DFT results

* tetragonal Ti$_{2}$PtNiCu$_{2}$Al$_{2}$ [No. 115]: rVV10 density of states within about 0.2 eV of the Fermi level 0.494 states/eV per atom